When Mg3MoO6 [No. 12] is calculated with HSE, the mean first-shell distance ⟨R⟩ for the Mg site is 2.094 Å.